First-principles data

Calculations on Ag₂PRbS₂Se₂ in C2 with r²SCAN+rVV10 yield an energy of formation of -0.5 eV/atom. With DFT (r2SCAN), we obtain for La₂PdSn₄ in Amm2 an electrons per atom (filled shells, La 5d) of 2.1, a band centre from the Fermi level (filled shells, La 5d) of -2.03 eV, an electrons per atom (filled shells, La 4f) of 0.1, a band centre from the Fermi level (filled shells, La 4f) of -1.34 eV, an electrons per atom (filled shells, Pd 4d) of 9.3 and a band centre from the Fermi level (filled shells, Pd 4d) of -3.51 eV.